Computed values

According to GGA-PBEsol, Au3CoTh2 (P-6m2, hexagonal) (remark: doubtful: the cell and its end members may not have kept one structure) has a mixing energy relative to ThAu2 and ThCo2 in the P6/mmm structure of 151.8 meV atom⁻¹. According to PET-OMat-S (machine-learned potential), AuCo3Th2 (P-6m2, hexagonal) (remark: doubtful: the cell and its end members may not have kept one structure) has a mixing energy relative to ThAu2 and ThCo2 in the P6/mmm structure of 108.2 meV atom⁻¹.